{"compound": "GaSnO3", "space_group": "P-31m", "method": "r2SCAN+D3(BJ)", "electron effective mass [m_e]": 0.26}
{"compound": "rhombohedral LaLuPBi", "space_group": "R3m, no. 160", "method": "MACE-MPA-0 (machine-learned potential)", "lowest optical phonon at the zone centre (negative if imaginary) [cm⁻¹]": 88.41}